Simulation summary

cadmium cyanamide [R-3m] by r2SCAN+rVV10 -> density 4.86 g/cm³, energy above competing phases -27 meV/atom, cohesive energy 4.71 eV/atom
RbZr<sub>3</sub>Ir<sub>3</sub>Pt<sub>2</sub>AlAs<sub>3</sub> [R3m], (0001) surface plane by r²SCAN -> surface energy 0.5 J/m²